Calculated properties

1. Ag2SiF6 (#12), hole transport: r2SCAN + SOC (remark: The holes are so heavy that they may hop rather than move in bands, which the calculation assumes) Seebeck coefficient α for a doping density of 1e+18/cm³ at 900 K 948 μV K⁻¹, Seebeck coefficient α for a doping density of 1e+19/cm³ at 900 K 750 μV K⁻¹, Seebeck coefficient α for a doping density of 1e+20/cm³ at 900 K 552 μV K⁻¹, Seebeck coefficient α for a doping density of 1e+21/cm³ at 900 K 353 μV K⁻¹
2. CaInBr3 (Cmcm), electrons: HSE06 + SOC Seebeck coefficient α for a doping density of 1e+18/cm³ at 900 K -673 μV K⁻¹, Seebeck coefficient α for a doping density of 1e+19/cm³ at 900 K -476 μV K⁻¹, Seebeck coefficient α for a doping density of 1e+20/cm³ at 900 K -293 μV K⁻¹, Seebeck coefficient α for a doping density of 1e+21/cm³ at 900 K -144 μV K⁻¹
3. SrLuCuS3 (Cmcm), holes: r2SCAN + SOC Seebeck coefficient α for a doping density of 1e+18/cm³ at 900 K 724 μV K⁻¹, Seebeck coefficient α for a doping density of 1e+19/cm³ at 900 K 526 μV K⁻¹, Seebeck coefficient α for a doping density of 1e+20/cm³ at 900 K 332 μV K⁻¹, Seebeck coefficient α for a doping density of 1e+21/cm³ at 900 K 153 μV K⁻¹
4. ZnSe (R3m), electrons: r2SCAN + SOC Seebeck coefficient α for a doping density of 1e+18/cm³ at 900 K -380 μV K⁻¹, Seebeck coefficient α for a doping density of 1e+19/cm³ at 900 K -194 μV K⁻¹, Seebeck coefficient α for a doping density of 1e+20/cm³ at 900 K -66 μV K⁻¹